Calculations on the Al-W pair (Al_Hf–W_Hf) in HZO (HfZrO4) (Pc) (polar orthorhombic phase, Hf and Zr in alternate (001) planes, charge -1, spin 1, about C1 symmetry, nucleus: Zr with 7 O at 2.09 to 2.29 Å, 3.38 Å from the atom with the most spin) with DD-PBE0 on HSE06 geometries (remark: not checked against measurements) yield a C_Q(⁹¹Zr) of 30.8 MHz.
With PBEsol on HSE06 geometries, we obtain for the N-Y pair (N_O–Y_Zr) in monoclinic zirconia (P2_1/c) (charge +3, spin 1/2, on the O site with 3 Zr at a mean 2.09 Å, about C1 symmetry, nucleus: Zr with 6 O at 2.07 to 2.20 Å and 1 N at 2.42 Å, 2.42 Å from the atom with the most spin) a C_Q(⁹¹Zr) of -46.4 MHz and a ∫(ρ↑ − ρ↓) dV over the atom's Voronoi cell of -0.001 electrons.
Calculations on an oxygen–silicon divacancy (Vac_O–Vac_Si) in zirconium silicate (ZrSiO4) (I4_1/amd) (charge -3, spin 1/2, about Cs symmetry, nucleus: Zr with 7 O at 2.00 to 2.36 Å, 3.71 Å from the atom with the most spin) with DD-PBE0 on HSE06 geometries (remark: not checked against measurements; the sign means little, as η is near 1) yield a C_Q(⁹¹Zr) of -48.4 MHz.